Computed values

MS2 gives tetragonal germanium tetrafluoride (GeF$_4$) (space group I4/mmm) (pressurized to 2 GPa) an electron band mass of 0.62 mₑ.
PET-MAD-S 1.6 (machine-learned potential) predicts that rhombohedral ordered AlP$_{0.8}$As$_{0.2}$ (space group R3m) has an elastic tensor component C$_{44}$ of 40.51 GPa.
CHGNet 0.3.0 (machine-learned potential) predicts that K2La2Sn3O10 (space group I4/mmm) has a cell volume per atom of 15.2 Å³ per atom.
PBE0@PBE predicts that trigonal ordered MoSe$_{0.5}$Te$_{1.5}$ (space group P3m1) has a calculated band gap of 1.63 eV.
DFT (PBEsol) gives trigonal TiSi$_3$O$_8$ (space group P3m1) (uniaxially strained by +2.4% along [1$\bar{1}$00]) a lattice parameter a of 5.464 Å, a unit cell dimension c of 8.924 Å, a D$_{calc}$ of 1.905 g/cc, an average nearest-neighbor distance ⟨d$_{NN}$⟩ of 1.633 Å, a shortest center-to-vertex distance in the Ti coordination polyhedron of 1.770 Å and a maximum first-shell Ti–neighbour separation r$_{max}$ of 1.809 Å.
DFT (PBE) gives rhombohedral TiW$_2$B$_6$ (space group R$\bar{3}$m) (constrained to the TiMn$_2$B$_6$ lattice) an electronic density of states near the Fermi level (within about 0.2 eV) of 0.390 states/eV per atom.
SevenNet-0+D3(BJ) (machine-learned potential) predicts that trigonal ordered Ge$_{0.25}$Si$_{0.75}$O$_2$ (space group P3) has a cell volume per atom of 16.1 Å³ per atom.
r²SCAN+D3(BJ)-ATM gives tetragonal ordered Ta$_{0.5}$Nb$_{0.5}$Ru (space group P4mm) (remark: doubtful: it includes the strain energy of another functional's geometry) a ΔH$_f$ of -0.31 eV per atom.